At the r²SCAN+D3(BJ) level, C4H10 [P21/c, no. 14] (-2.4% biaxial strain in the (001) plane) shows a strain energy of 0.600 meV atom⁻¹ and a half-trace of the in-plane stress tensor (compression negative) of -0.583 GPa.